Computed values

When Mg2YNbO6 in R3 is calculated with SevenNet-0 (machine-learned potential), the G$_H$ is 64.15 GPa, the isotropic Young's modulus in the Voigt–Reuss–Hill (VRH) scheme is 166.4 GPa, the second-order elastic constant C$_{11}$ is 235.3 GPa, the second-order elastic constant C$_{12}$ is 108.4 GPa, the second-order elastic constant C$_{13}$ is 86.25 GPa and the second-order elastic constant C$_{33}$ is 204.2 GPa.
When rhombohedral CdB$_2$GeO$_6$ in R$\bar{3}$ is calculated with DFT-PBEsol, the G$_H$ is 70.70 GPa, the isotropic Young's modulus in the Voigt–Reuss–Hill (VRH) scheme is 184.7 GPa, the second-order elastic constant C$_{11}$ is 349.9 GPa, the second-order elastic constant C$_{12}$ is 127.6 GPa and the second-order elastic constant C$_{13}$ is 98.43 GPa.
When triclinic Be$_2$Ge$_2$PBi$_2$As in P1 is calculated with PET-OMat-S (machine-learned potential), the G$_H$ is 35.95 GPa, the isotropic Young's modulus in the Voigt–Reuss–Hill (VRH) scheme is 88.72 GPa, the maximum zone-centre phonon frequency ω$_{max}$ of the modelled cell is 565.6 cm^-1, the enthalpy of mixing ΔH$_{mix}$ from the C2 end members Be$_2$Ge$_2$PAs$_3$ and Be$_2$Ge$_2$PBi$_3$ is 11.71 meV per atom, the VRH Poisson's ratio is 0.234 and the longitudinal acoustic velocity (polycrystalline average) is 4.128 km s⁻¹.
When cubic Ir$_7$Rh in Fm$\bar{3}$m is calculated with PET-OMat-S (machine-learned potential), the G$_H$ is 203.5 GPa, the isotropic Young's modulus in the Voigt–Reuss–Hill (VRH) scheme is 504.7 GPa, the second-order elastic constant C$_{11}$ is 536.8 GPa, the second-order elastic constant C$_{12}$ is 216.7 GPa, the second-order elastic constant C$_{44}$ is 239.0 GPa and the VRH Poisson's ratio is 0.240.
We ran DFT-HSE06 on rhombohedral MnTi$_3$Nb$_2$ in R$\bar{3}$m and found that its G$_H$ is 80.36 GPa, its isotropic Young's modulus in the Voigt–Reuss–Hill (VRH) scheme is 207.3 GPa, its second-order elastic constant C$_{11}$ is 271.0 GPa, its second-order elastic constant C$_{12}$ is 80.78 GPa, its second-order elastic constant C$_{13}$ is 124.3 GPa and its second-order elastic constant C$_{33}$ is 288.6 GPa.
When tetragonal CoHf$_4$Si in I422 is calculated with MACE-MPA-0 (machine-learned potential), the G$_H$ is 58.93 GPa, the isotropic Young's modulus in the Voigt–Reuss–Hill (VRH) scheme is 155.6 GPa, the second-order elastic constant C$_{11}$ is 218.0 GPa, the second-order elastic constant C$_{12}$ is 124.2 GPa, the second-order elastic constant C$_{13}$ is 100.5 GPa and the second-order elastic constant C$_{33}$ is 211.3 GPa.
When cubic Sc$_6$Ca$_4$O$_{13}$ in I$\bar{4}$3m is calculated with MACE-MPA-0 (machine-learned potential), the G$_H$ is 16.92 GPa, the isotropic Young's modulus in the Voigt–Reuss–Hill (VRH) scheme is 46.80 GPa, the second-order elastic constant C$_{11}$ is 86.12 GPa, the second-order elastic constant C$_{12}$ is 57.05 GPa, the second-order elastic constant C$_{44}$ is 18.72 GPa and the VRH Poisson's ratio is 0.383.
When trigonal ZrTiSSe$_3$ in P3m1 is calculated with HSE06+D3(BJ), the G$_H$ is 23.62 GPa, the isotropic Young's modulus in the Voigt–Reuss–Hill (VRH) scheme is 60.73 GPa, the second-order elastic constant C$_{11}$ is 141.1 GPa, the second-order elastic constant C$_{12}$ is 48.60 GPa, the second-order elastic constant C$_{13}$ is 12.90 GPa and the second-order elastic constant C$_{33}$ is 54.57 GPa.
We ran PET-OMat-S+D3(BJ) (machine-learned potential) on monoclinic Li$_2$KCs$_3$P$_2$ in Pm and found that its G$_H$ is 7.27 GPa, its isotropic Young's modulus in the Voigt–Reuss–Hill (VRH) scheme is 18.93 GPa, its VRH Poisson's ratio is 0.301, its longitudinal acoustic velocity (polycrystalline average) is 2.793 km s⁻¹, its speed of sound (shear waves, polycrystal) is 1.490 km s⁻¹ and its θ$_D$ from elastic constants is 155.2 K.
When tetragonal V$_2$ScMgN in P4/mmm is calculated with PET-MAD-S 1.6 (machine-learned potential), the G$_H$ is 66.47 GPa, the isotropic Young's modulus in the Voigt–Reuss–Hill (VRH) scheme is 173.2 GPa, the second-order elastic constant C$_{11}$ is 246.5 GPa, the second-order elastic constant C$_{12}$ is 149.8 GPa, the second-order elastic constant C$_{13}$ is 51.38 GPa and the second-order elastic constant C$_{33}$ is 321.1 GPa.
When orthorhombic Al$_2$CaTe$_4$ in Cccm is calculated with PET-OMAD-S (machine-learned potential), the G$_H$ is 15.09 GPa, the isotropic Young's modulus in the Voigt–Reuss–Hill (VRH) scheme is 38.09 GPa, the VRH Poisson's ratio is 0.262, the longitudinal acoustic velocity (polycrystalline average) is 3.152 km s⁻¹, the speed of sound (shear waves, polycrystal) is 1.791 km s⁻¹ and the θ$_D$ from elastic constants is 189.8 K.
We ran PET-OMat-S (machine-learned potential) on Hg4Se2STe in Pm and found that its G$_H$ is 13.07 GPa, its isotropic Young's modulus in the Voigt–Reuss–Hill (VRH) scheme is 35.37 GPa, its VRH Poisson's ratio is 0.353, its longitudinal acoustic velocity (polycrystalline average) is 2.787 km s⁻¹, its speed of sound (shear waves, polycrystal) is 1.327 km s⁻¹ and its θ$_D$ from elastic constants is 141.0 K.
When tetragonal GaPd$_2$MgSr in I$\bar{4}$m2 is calculated with PET-OMAD-S (machine-learned potential), the G$_H$ is 23.57 GPa, the isotropic Young's modulus in the Voigt–Reuss–Hill (VRH) scheme is 63.77 GPa, the second-order elastic constant C$_{11}$ is 94.28 GPa, the second-order elastic constant C$_{12}$ is 53.66 GPa, the second-order elastic constant C$_{13}$ is 61.83 GPa and the second-order elastic constant C$_{33}$ is 112.8 GPa.
We ran GFN1-xTB (tight binding) on rhombohedral Ga$_3$BP$_4$ in R3m and found that its G$_H$ is 40.12 GPa, its isotropic Young's modulus in the Voigt–Reuss–Hill (VRH) scheme is 103.7 GPa, its second-order elastic constant C$_{11}$ is 132.1 GPa, its second-order elastic constant C$_{12}$ is 62.64 GPa, its second-order elastic constant C$_{13}$ is 46.22 GPa and its second-order elastic constant C$_{33}$ is 174.2 GPa.
When orthorhombic InKH$_2$ in Cmcm is calculated with PBEsol0, the G$_H$ is 10.47 GPa, the isotropic Young's modulus in the Voigt–Reuss–Hill (VRH) scheme is 26.07 GPa, the maximum zone-centre phonon frequency ω$_{max}$ of the modelled cell is 1532 cm^-1, the VRH Poisson's ratio is 0.245, the longitudinal acoustic velocity (polycrystalline average) is 3.172 km s⁻¹ and the speed of sound (shear waves, polycrystal) is 1.843 km s⁻¹.
When monoclinic Al$_2$CuSe$_3$Br in Cm is calculated with DFT-PBEsol, the G$_H$ is 19.53 GPa, the isotropic Young's modulus in the Voigt–Reuss–Hill (VRH) scheme is 49.86 GPa, the VRH Poisson's ratio is 0.276, the longitudinal acoustic velocity (polycrystalline average) is 3.830 km s⁻¹ and the speed of sound (shear waves, polycrystal) is 2.129 km s⁻¹.
When orthorhombic SnNb$_5$ in Cmmm is calculated with MACE-MPA-0 (machine-learned potential), the G$_H$ is 50.53 GPa, the isotropic Young's modulus in the Voigt–Reuss–Hill (VRH) scheme is 138.5 GPa, the VRH Poisson's ratio is 0.371, the longitudinal acoustic velocity (polycrystalline average) is 5.338 km s⁻¹, the speed of sound (shear waves, polycrystal) is 2.420 km s⁻¹ and the θ$_D$ from elastic constants is 306.0 K.
We ran WC on CuGa3P2Te2 in P-4m2 and found that its G$_H$ is 30.69 GPa, its isotropic Young's modulus in the Voigt–Reuss–Hill (VRH) scheme is 79.93 GPa, its second-order elastic constant C$_{11}$ is 118.3 GPa, its second-order elastic constant C$_{12}$ is 30.09 GPa and its second-order elastic constant C$_{13}$ is 52.18 GPa.
We ran DFT-PBEsol on tetragonal AgBa$_2$SbO$_6$ in I4/m and found that its G$_H$ is 38.58 GPa, its isotropic Young's modulus in the Voigt–Reuss–Hill (VRH) scheme is 103.7 GPa, its second-order elastic constant C$_{11}$ is 206.6 GPa, its second-order elastic constant C$_{12}$ is 88.48 GPa and its second-order elastic constant C$_{13}$ is 81.97 GPa.
When cubic AlIn$_7$P$_8$ in F$\bar{4}$3m is calculated with PET-MAD-S 1.6+D3(BJ) (machine-learned potential), the G$_H$ is 31.70 GPa, the isotropic Young's modulus in the Voigt–Reuss–Hill (VRH) scheme is 82.31 GPa, the second-order elastic constant C$_{11}$ is 94.27 GPa, the second-order elastic constant C$_{12}$ is 54.93 GPa, the second-order elastic constant C$_{44}$ is 43.64 GPa and the VRH Poisson's ratio is 0.298.
We ran PET-OMAD-S (machine-learned potential) on monoclinic ZnBeTeS in Cm and found that its G$_H$ is 36.78 GPa, its isotropic Young's modulus in the Voigt–Reuss–Hill (VRH) scheme is 92.85 GPa, its maximum zone-centre phonon frequency ω$_{max}$ of the modelled cell is 538.5 cm^-1, its enthalpy of mixing ΔH$_{mix}$ from the Cm end members BeZnS$_2$ and BeZnTe$_2$ is 56.40 meV per atom, its VRH Poisson's ratio is 0.262 and its longitudinal acoustic velocity (polycrystalline average) is 4.889 km s⁻¹.
When CsBiS2 in R-3m is calculated with PET-OMat-S (machine-learned potential), the G$_H$ is 21.08 GPa, the isotropic Young's modulus in the Voigt–Reuss–Hill (VRH) scheme is 53.06 GPa, the second-order elastic constant C$_{11}$ is 65.29 GPa, the second-order elastic constant C$_{12}$ is 17.67 GPa, the second-order elastic constant C$_{13}$ is 24.31 GPa and the second-order elastic constant C$_{33}$ is 66.81 GPa.
When Sc4InAlN6 in C2/m is calculated with PET-OMat-S (machine-learned potential), the G$_H$ is 127.2 GPa, the isotropic Young's modulus in the Voigt–Reuss–Hill (VRH) scheme is 312.9 GPa, the VRH Poisson's ratio is 0.230, the longitudinal acoustic velocity (polycrystalline average) is 8.544 km s⁻¹, the speed of sound (shear waves, polycrystal) is 5.059 km s⁻¹ and the θ$_D$ from elastic constants is 743.6 K.
We ran PET-OMat-S (machine-learned potential) on tetragonal IrCoYGe$_2$ in I$\bar{4}$m2 and found that its G$_H$ is 68.02 GPa, its isotropic Young's modulus in the Voigt–Reuss–Hill (VRH) scheme is 174.6 GPa, its second-order elastic constant C$_{11}$ is 212.5 GPa, its second-order elastic constant C$_{12}$ is 92.99 GPa, its second-order elastic constant C$_{13}$ is 93.12 GPa and its second-order elastic constant C$_{33}$ is 228.0 GPa.